Crystal; Case; Method; Remark; Segregation energy from a substitutional site in bulk Cu (negative if bound) [eV]
Zn at the Σ13 (510)[001] symmetric tilt grain boundary in fcc Cu; substituting for Cu 2.8 Å from the boundary plane, one solute atom per 0.98 nm²; r2SCAN; this method missed its lab check; -0.02